DFT results

ScTi2N3 (Immm), (010) surface plane
functional: DFT (r2SCAN)
surface formation energy: 1.44 J/m^2